Computed values

Calculations on Ga on Sn's site next to Zn on Sn's site in rutile SnO2 (P42/mnm) (charge -2, spin 1/2, about Cs symmetry, nucleus: Sn with 6 O at 1.99 to 2.14 Å, 2.14 Å from the atom with the most spin) with hybrid DFT (HSE06) (remark: the isotropic part lacks core polarization) yield an A(¹¹⁹Sn) principal value (smallest in magnitude) of 157 MHz, an intermediate-magnitude principal value of the ¹¹⁹Sn hyperfine tensor of 161 MHz and a principal ¹¹⁹Sn hyperfine coupling constant of largest magnitude of 183 MHz.

Calculations on a tin–zirconium defect pair (Sn_Hf–Zr_Hf) in monoclinic hafnium dioxide (P2₁/c, No. 14) (charge -1, spin 1/2, about C1 symmetry, nucleus: Sn with 6 O at 2.07 to 2.36 Å, part of the defect and with the most spin) with hybrid DFT (HSE06) (remark: this charge is never the stable one; the isotropic part lacks core polarization) yield an A(¹¹⁹Sn) principal value (smallest in magnitude) of -25619 MHz, an intermediate-magnitude principal value of the ¹¹⁹Sn hyperfine tensor of -25628 MHz and a principal ¹¹⁹Sn hyperfine coupling constant of largest magnitude of -25830 MHz.